According to hybrid DFT (HSE06), Pd3Rh (Pm-3m) (on the lattice of Pd3Ag) has a computed bandgap energy of 0.0 eV.